Simulation summary

With r2SCAN meta-GGA, we obtain for the (10-12) face of Sc4SiN3 in P63/mmc a work function of 3.11 eV.